DFT results

Compound	Symmetry	Case	Theory	Remark	Result
monoclinic HfO2	-	Ca-Si pair (Ca_Hf–Si_Hf), charge state -2	r²SCAN	such values missed their lab check, which had only other elements	defect-induced change in the 4f binding energy of one hafnium atom 3.8 Å from the center of the defect (initial-state model, relative to the perfect crystal) -0.81 eV; defect-induced change in the 4f binding energy of one hafnium atom 4.5 Å from the center of the defect (initial-state model, relative to the perfect crystal) -0.37 eV
ordered Hf0.5Zr0.5O2	Pc	Sr-vacancy pair (Sr_Hf–Va_O), polar orthorhombic polymorph, (001) planes occupied alternately by hafnium and zirconium, defect of net charge -2 at the oxygen position 2.04 to 2.13 Å from 2 Hf and 2.17 Å from 1 Zr	r²SCAN	such values missed their lab check, which had only other elements; the frozen core may make Hf's shifts 10 to 20% too large	defect-induced change in the 4f binding energy of one hafnium atom 2.8 Å from the center of the defect (initial-state model, relative to the perfect crystal) -0.47 eV